Simulation summary

Task: estimate the MACE-MPA-0 (machine-learned potential) result for LiTlS (P3m1).
Answer: B0 16 GPa

Q: What does HSE06 give for Pb2Sn2Se2TeS (Cm) (+0.8% uniaxial deformation along [010])?
A: The first-shell Te bond distance (max.) is 3.325 Å and the mean ε_trans is -0.291 %.

Q: What does r2SCAN give for Mo2AlRh (Cmmm) (cell parameters taken from Mo2IrRh)?
A: The DOS within ~0.2 eV of EF is 0.699 states/eV per atom, the average Fermi velocity is 3.898 10⁵ m/s, the unscreened plasma energy averaged over polarisation directions is 5.433 eV and the bulk resistivity × MFP, directional mean is 9.256 10⁻¹⁶ Ω m².

Task: estimate the TM result for MgLaCu2 (Fm-3m).
Answer: DOS within ~0.2 eV of EF 0.824 states/eV per atom and average Fermi velocity 3.972 10⁵ m/s

Q: What does PET-OMat-S+D3(BJ) (machine-learned potential) give for RbLiTe (P-6m2) (remark: without LO-TO splitting)?
A: The highest-frequency Γ mode without LO–TO splitting is 347 1/cm.

Q: What does r2SCAN+rVV10 give for Tl2Pb2S3 (C2/m) ((001) biaxial strain, ε = -2%)?
A: The strain energy is 5.041 meV atom⁻¹ and the average in-plane normal stress (+ tensile, − compressive) is -1.469 GPa.

Task: estimate the TM result for WRu2Ir (Cmcm).
Answer: DOS within ~0.2 eV of EF 0.631 states/eV per atom

Q: What does rVV10 give for Si2Te (Cmcm) (at 2 GPa)?
A: The atomic volume is 25 A^3/atom.